V_O near the interface of orthorhombic HfO$_{2}$ with its (100) face on amorphous Al$_{2}$O$_{3}$, z = 3.9 Å into a-Al$_{2}$O$_{3}$ (z = 0 at interface 2), bonding neighbors: 3 Al; TASK (remark: one site in one model; a metastable level in HSE06; the same calculation in HSE06 missed its lab check); Fermi energy, from the orthorhombic HfO$_{2}$ VBM, at which charge states +1 and 0 are equally stable 3.03 eV
H interstitial near the o-HfO$_{2}$(100)/a-SiO$_{2}$ interface, 6.1 Å from interface 2 on the orthorhombic HfO$_{2}$ side, q = +1: bonded to 1 O, q = -1: bonded to 2 Hf; HISS (remark: one site in one model; a metastable level in HSE06; the H stays a proton, with its electrons on the stack's own atoms; the same calculation in HSE06 missed its lab check); Fermi energy, from the orthorhombic HfO$_{2}$ VBM, at which charge states 0 and -1 are equally stable 2.92 eV